Computed values

We ran hybrid DFT (HSE06) on NaGaGeSi₂As₂ (space group R3m, no. 160) and found that its calculated Eg (direct) is 0.38 eV.
When MgCoO2 (space group P3m1) is calculated with hybrid DFT (HSE06), the calculated Eg (direct) is 3.36 eV.
We ran hybrid DFT (HSE06) on GdYH2O2 (space group P4/nmm) and found that its calculated Eg (direct) is 3.57 eV and its calculated band gap including spin-orbit coupling is 3.24 eV.
We ran hybrid DFT (HSE06) on BaSnGe (space group P2₁2₁2₁, no. 19) and found that its calculated Eg (direct) is 0.68 eV and its calculated band gap including spin-orbit coupling is 0.54 eV.
We ran hybrid DFT (HSE06) on SiB₂O₅ (space group P2₁, no. 4) and found that its calculated Eg (direct) is 8.22 eV and its crystallographic density Dx is 2.81 g/cm^3.
We ran hybrid DFT (HSE06) on YMoB4 (space group Pbam) and found that its calculated Eg (direct) is 0.63 eV, its calculated band gap including spin-orbit coupling is 0.51 eV, its crystallographic density Dx is 6.04 g/cm^3 and its energy relative to competing phases is -52 meV/atom. When YMoB4 (Pbam) is measured, the band gap is 0.28 eV (resistivity vs temperature).
We ran r2SCAN+U on Sr₂AgCu₂V₃O₁₂ (space group Fddd, no. 70) and found that its calculated Eg (direct) is 1.12 eV.
We ran hybrid DFT (HSE06) on Al₄Ge₃O₁₂ (space group C2/m, no. 12) and found that its calculated Eg (direct) is 4.89 eV, its calculated band gap including spin-orbit coupling is 4.89 eV, its crystallographic density Dx is 4.70 g/cm^3 and its energy relative to competing phases is 22 meV/atom.